Crystal, Case, Method, Remark, ¹⁷O isotropic hyperfine coupling constant [MHz], Smallest-magnitude ¹⁷O A-tensor principal component [MHz], Principal value of A(¹⁷O) with the second-largest magnitude [MHz], Largest-magnitude principal value of the ¹⁷O hyperfine tensor [MHz]
amorphous InGaZnO4, "O atom (neighbours Ga at 1.85 Å (which has 4 O), Ga at 1.85 Å (3 O), In at 2.14 Å (6 O); 2.84 Å from the defect) at an O vacancy holding one H (charge 0; as H on metal; the missing O was bonded to 1 In, 1 Ga and 2 Zn; nearest metals Ga at 2.0 Å, Zn at 2.2 Å, In at 2.3 Å, Zn at 2.4 Å and In at 3.5 Å)", HSE06 on r2SCAN geometries, not checked against measurements; a learned potential made the glass; it may ionize in a larger cell; this form is never the stable one in HSE06, -59.3, -50.9, -51.1, -75.9
a-GaZnO (Ga:Zn = 1:2), "O atom (neighbours Ga at 1.82 Å (which has 3 O), Zn at 1.97 Å (5 O), Zn at 2.04 Å (4 O); 2.98 Å from the defect) at an O vacancy holding one H (charge 0; as H on metal; the missing O was bonded to 1 Ga and 2 Zn; nearest metals Zn at 1.2 Å, Ga at 1.7 Å, Zn at 2.5 Å, Zn at 3.3 Å and Ga at 3.4 Å)", DFT (r2SCAN), not checked against measurements; a learned potential made the glass; it may ionize in a larger cell; this form is never the stable one in HSE06, -54.2, -42.4, -42.7, -77.6